Computed values

TiNiAl6 (C2, No. 5) (-1.6% uniaxial deformation along [100]) was studied in MEAM (force field), where its volume equals 15 Å³ per atom. Within PBEsol, NiVO4 (P2/c, No. 13) is found to have a volume of 9 Å³ per atom. Within PET-OMat-S (machine-learned potential), TiNb2In (P4_2/mmc, No. 131) is found to have a volume of 19 Å³ per atom. Within r2SCAN, MgY2Ni4Si3 (P-4m2, No. 115) (biaxial ε∥ = +0.5%, (110) plane) is found to have a volume of 15 Å³ per atom. Within Stillinger-Weber (force field), CdHg3Zn4S8 (P3m1, No. 156) is found to have a volume of 22 Å³ per atom. Within PBEsol, Na2HgSnS2Te2 (Fmm2, No. 42) (+0.5% uniaxial deformation along [001]) is found to have a volume of 32 Å³ per atom. Within r2SCAN, Hf3ZrP4O2 (Amm2, No. 38) is found to have a volume of 26 Å³ per atom. Within PBEsol, HfCrAl6 (P4/mmm, No. 123) (magnetic configuration: parallel) is found to have a volume of 16 Å³ per atom. Pb4SSe2Te (F222, No. 22) was studied in GFN1-xTB (tight binding), where its volume equals 27 Å³ per atom. Within r2SCAN, HfCu6Sb (P4/mmm, No. 123) is found to have a volume of 14 Å³ per atom. CaNiAl4Ge2 (R-3m) was studied in PBEsol, where its volume equals 19 Å³ per atom. C18H4I4N4S4 (P-1, No. 2) was studied in r²SCAN+rVV10, where its volume equals 16 Å³ per atom. Within PET-MAD-S 1.6 (machine-learned potential), Mo16AgAu (C2/m, No. 12) (+1.6% uniaxial deformation along [100]) is found to have a volume of 16 Å³ per atom. GaAl3P3As (R3m, No. 160) was studied in HISS+SOC, where its volume equals 21 Å³ per atom. Hf4Zn2Cd5 (P2/m, No. 10) was studied in HISS, where its volume equals 20 Å³ per atom. Within PET-MAD-S 1.6 (machine-learned potential), CuSnSb2 (I-42d, No. 122) (at p = 4.5 GPa) is found to have a volume of 27 Å³ per atom.